{"compound": "BaSiP2", "space_group": "No. 15", "method": "r²SCAN+rVV10", "bulk modulus K [GPa]": 60}
{"compound": "TbCu3S3", "space_group": "No. 148", "method": "r2SCAN", "bulk modulus K [GPa]": 85}
{"compound": "RaF2", "space_group": "No. 225", "method": "r²SCAN+rVV10", "bulk modulus K [GPa]": 59}
{"compound": "Mg(ClO4)2", "space_group": "No. 14", "method": "r²SCAN+rVV10", "bulk modulus K [GPa]": 38}
{"compound": "CdAl4As4S", "space_group": "No. 160", "method": "r2SCAN", "bulk modulus K [GPa]": 73}
{"compound": "Ag2ZrTe3", "space_group": "No. 12", "method": "r2SCAN", "bulk modulus K [GPa]": 36}
{"compound": "FeCo5Ga4", "space_group": "No. 123", "method": "r2SCAN", "bulk modulus K [GPa]": 186}
{"compound": "ZrOSe", "space_group": "No. 198", "method": "r2SCAN", "bulk modulus K [GPa]": 133}